Q: What does r2SCAN meta-GGA give for cleavage through a sheet of Cu on Ru sites in the (0001) plane of Ru (P63/mmc) (7.9 Cu per nm² or 1 per 2 primitive cells of the plane, neutral cell, cut between atomic planes 2.13 Å apart) (remark: not checked against measurements; r2SCAN probably overstates the clean faces' magnetism)?
A: The rigid ΔW_sep per Cu atom (doped minus pure crystal) is -0.88 eV, the peak tensile stress in unrelaxed cleavage is 32.9 GPa and the peak traction change Δσ_max/σ_max,0 relative to the pure crystal is -16.9 %.